1. SrNi2Si2 [I4/mmm], -2.4% biaxial strain in the (001) plane: GGA-PBEsol electronic density of states near the Fermi level (within about 0.2 eV) 0.601 states/eV per atom, strain energy per atom 10.54 meV atom⁻¹, mean in-plane normal stress in the tension-positive convention -4.292 GPa
2. Sc2CrN3 [I4/mmm]: MN15-L (remark: not the ground state) electronic density of states near the Fermi level (within about 0.2 eV) 0.106 states/eV per atom, spin polarisation of the electronic states near the Fermi level 99.99 %, largest on-site spin moment 3.147 μB
3. SrPdAs [P63/mmc, No. 194], at the lattice parameters of SrPdP: HSE03+SOC electronic density of states near the Fermi level (within about 0.2 eV) 0.393 states/eV per atom
4. HfPtNiZn [F-43m, No. 216], +2% biaxial strain parallel to (111), zero out-of-plane strain: HSE12+SOC electronic density of states near the Fermi level (within about 0.2 eV) 0.423 states/eV per atom, average v_F 6.669 10⁵ m/s, strain energy per atom 14.30 meV atom⁻¹, mean in-plane normal stress in the tension-positive convention 7.204 GPa
5. TaWGeSi3 [P4mm, No. 99]: r²SCAN electronic density of states near the Fermi level (within about 0.2 eV) 0.210 states/eV per atom, direction-averaged Drude plasma frequency 3.958 eV, ħω_p,ab 4.563 eV, unscreened plasma frequency along c 2.312 eV, product of resistivity and electron mean free path, averaged over directions 22.05 10⁻¹⁶ Ω m², bulk resistivity × MFP, basal plane 16.77 10⁻¹⁶ Ω m²
6. AgPt2Zn2Ga2 [R-3m, No. 166]: GGA-PBEsol electronic density of states near the Fermi level (within about 0.2 eV) 0.273 states/eV per atom, G_H 45.15 GPa, Hill Young's modulus E_H 122.3 GPa, C11 231.0 GPa, C12 141.6 GPa, C13 82.13 GPa
7. NbSi2C3 [Imm2, No. 44]: GGA-PBEsol electronic density of states near the Fermi level (within about 0.2 eV) 0.398 states/eV per atom, G_H 85.26 GPa, Hill Young's modulus E_H 224.7 GPa, VRH Poisson's ratio 0.318, v_L (polycrystal) 8.463 km/s, v_t (polycrystal) 4.372 km/s
8. CdAl3N [Pm-3m, No. 221], at the lattice parameters of CdSc3N: HISS electronic density of states near the Fermi level (within about 0.2 eV) 0.481 states/eV per atom
9. CsVSe2 [C2/c, No. 15]: LDA electronic density of states near the Fermi level (within about 0.2 eV) 0.674 states/eV per atom, spin polarisation of the electronic states near the Fermi level -45.81 %, largest on-site spin moment 0.746 μB
10. TaMoRhPt [Pmmm, No. 47]: HSE06 electronic density of states near the Fermi level (within about 0.2 eV) 0.312 states/eV per atom, average v_F 9.085 10⁵ m/s
11. BaPt3Cu2 [P6/mmm]: rev-vdW-DF2 electronic density of states near the Fermi level (within about 0.2 eV) 0.502 states/eV per atom
12. Pt5Pd [Cmmm, No. 65], strained +1.5% in shear between [001] and [100]: LDA electronic density of states near the Fermi level (within about 0.2 eV) 1.817 states/eV per atom